First-principles data

r2SCAN predicts that AgGaTe₃Zn (#20) (elements: metals) has a lowest antisite pair formation energy of 0.19 eV. r2SCAN gives Al₆Mo (#63) a lowest antisite pair formation energy of 0.71 eV.